{"formula": "4H-SiC", "sg": "P63mc", "case": "As on Si's site next to F on C's site, 4H polytype, charge +1, spin 1/2, on the hexagonal site of Si and the quasi-cubic site of C, about C1 symmetry, nucleus: Si with 4 C at 1.88 to 1.89 Å, 2.94 Å from the atom with the most spin", "xc": "PBEsol on HSE06 geometries", "spin density integrated over the atom's Voronoi cell [electrons]": 0.027}
{"formula": "Si-I", "case": "substitutional Bi (Bi_Si), charge 0, spin 1/2, about Td symmetry, nucleus: Si with 3 Si at 2.33 Å and 1 Bi at 2.63 Å, with the most spin, mean of 4 alike", "xc": "DD-PBE0 on HSE06 geometries", "remark": "the cell is far too small for this state", "spin density integrated over the atom's Voronoi cell [electrons]": 0.050}
{"formula": "wurtzite GaN", "sg": "P63mc", "case": "Fe on Ga's site next to Si on Ga's site, charge +1, spin 5/2, about C1 symmetry, nucleus: Fe with 4 N at 1.95 to 2.03 Å, part of the defect and with the most spin", "xc": "PBEsol on HSE06 geometries", "spin density integrated over the atom's Voronoi cell [electrons]": 3.835}
{"formula": "zircon-type HfSiO4", "case": "P atom occupying a Si lattice site complexed with a B atom occupying a Si lattice site (P_Si–B_Si), charge +1, spin 1/2, about Cs symmetry, nucleus: Hf with 8 O at 2.09 to 2.36 Å, 2.36 Å from the atom with the most spin", "xc": "DFT-HSE06", "spin density integrated over the atom's Voronoi cell [electrons]": -0.009, "PAW-sphere p spin population of the atom [electrons]": -0.001, "d-orbital spin population in the atom's PAW sphere [electrons]": -0.008}
{"formula": "monoclinic HfO2", "sg": "P21/c", "case": "Ti on Hf's site next to Zr on Hf's site, charge +1, spin 1/2, about C1 symmetry, nucleus: Hf with 7 O at 2.03 to 2.27 Å, 2.27 Å from the atom with the most spin", "xc": "r2SCAN on HSE06 geometries", "spin density integrated over the atom's Voronoi cell [electrons]": -0.011}
{"formula": "zinc-blende GaP", "sg": "F-43m", "case": "Cu atom occupying a Ga lattice site (Cu_Ga), charge 0, spin 1, about C3v symmetry, nucleus: P with 4 Ga at 2.36 to 2.38 Å, 5.92 Å from the atom with the most spin, mean of 6 alike", "xc": "DD-PBE0 on HSE06 geometries", "remark": "sensitive to the k-mesh", "spin density integrated over the atom's Voronoi cell [electrons]": 0.039}
{"formula": "sapphire (Al2O3)", "case": "Mg atom occupying an Al lattice site complexed with a F atom occupying an O lattice site (Mg_Al–F_O), charge +1, spin 1/2, about C1 symmetry, nucleus: F with 2 Al at 1.88 to 2.06 Å and 1 Mg at 1.93 Å, part of the defect, 4.11 Å from the atom with the most spin", "xc": "PBEsol on HSE06 geometries", "remark": "HSE06, which gave the structure, may spread the hole too far", "spin density integrated over the atom's Voronoi cell [electrons]": 0.000}
{"formula": "zinc-blende InP", "sg": "F-43m", "case": "Mn on In's site, charge -1, spin 5/2, about Td symmetry, nucleus: P with 4 In at 2.55 to 2.57 Å, 6.43 Å from the atom with the most spin, mean of 12 alike", "xc": "PBEsol on HSE06 geometries", "spin density integrated over the atom's Voronoi cell [electrons]": 0.009}
{"formula": "zinc-blende Si0.5Ge0.5", "case": "F at an interstitial site complexed with a B atom occupying a Ge lattice site (F_i–B_Ge), an ordered alloy, charge -1, spin 1/2, about Cs symmetry, nucleus: Si with 4 Ge at 2.36 to 2.41 Å, 2.36 Å from the atom with the most spin, mean of 2 alike", "xc": "r2SCAN on HSE06 geometries", "remark": "this charge is never the stable one; probably depends on the cell's size", "spin density integrated over the atom's Voronoi cell [electrons]": 0.046}
{"formula": "monoclinic ZrO2", "case": "Cl atom occupying an O lattice site complexed with a C atom occupying an O lattice site (Cl_O–C_O), charge 0, spin 1/2, on the O site with 4 Zr at a mean 2.21 Å and the O site with 3 Zr at a mean 2.09 Å, about C1 symmetry, nucleus: O with 3 Zr at 2.04 to 2.18 Å, 4.27 Å from the atom with the most spin", "xc": "r2SCAN on HSE06 geometries", "remark": "this charge is never the stable one", "spin density integrated over the atom's Voronoi cell [electrons]": 0.015}
{"formula": "diamond (C)", "case": "substitutional Sc (Sc_C), charge 0, spin 1/2, about Cs symmetry, nucleus: Sc with 12 C at 1.86 to 2.64 Å, part of the defect, 1.86 Å from the atom with the most spin", "xc": "r2SCAN on HSE06 geometries", "spin density integrated over the atom's Voronoi cell [electrons]": 0.127}
{"formula": "quartz (SiO2)", "sg": "P3221", "case": "F at an interstitial site complexed with a Zr atom occupying a Si lattice site (F_i–Zr_Si), charge 0, spin 1/2, about C1 symmetry, nucleus: Si with 4 O at 1.61 to 1.63 Å, 3.53 Å from the atom with the most spin", "xc": "DD-PBE0 on HSE06 geometries", "spin density integrated over the atom's Voronoi cell [electrons]": 0.000}
{"formula": "rutile SnO2", "sg": "P42/mnm", "case": "Ga on Sn's site next to Sb on Sn's site, charge +1, spin 1/2, about Cs symmetry, nucleus: Sn with 6 O at 2.07 Å, 4.66 Å from the atom with the most spin", "xc": "DD-PBE0 on HSE06 geometries", "spin density integrated over the atom's Voronoi cell [electrons]": -0.001}
{"formula": "HfZrO4", "sg": "Pc", "case": "Si on Hf's site next to a vacancy of O, polar orthorhombic phase, Hf and Zr in alternate (001) planes, charge -1, spin 1/2, on the O site with 2 Hf and 1 Zr at a mean 2.11 Å, about C1 symmetry, nucleus: Hf with 6 O at 2.01 to 2.28 Å, 3.29 Å from the atom with the most spin", "xc": "DD-PBE0 on HSE06 geometries", "spin density integrated over the atom's Voronoi cell [electrons]": 0.061}
{"formula": "hexagonal La2O3", "sg": "P-3m1", "case": "Si on La's site, charge 0, spin 1/2, about Cs symmetry, nucleus: La with 7 O at 2.33 to 2.76 Å, 3.86 Å from the atom with the most spin, mean of 2 alike", "xc": "DD-PBE0 on HSE06 geometries", "remark": "this charge is never the stable one; probably depends on the cell's size", "spin density integrated over the atom's Voronoi cell [electrons]": 0.005}
{"formula": "β-Si3N4", "case": "Ti atom occupying a Si lattice site complexed with Si on the N site (Ti_Si–Si_N), charge 0, spin 1/2, on the N site with 3 Si at a mean 1.73 Å, about Cs symmetry, nucleus: Ti with 4 N at 2.15 to 2.52 Å and 1 Si at 2.32 Å, part of the defect and with the most spin", "xc": "r2SCAN on HSE06 geometries", "spin density integrated over the atom's Voronoi cell [electrons]": 0.847}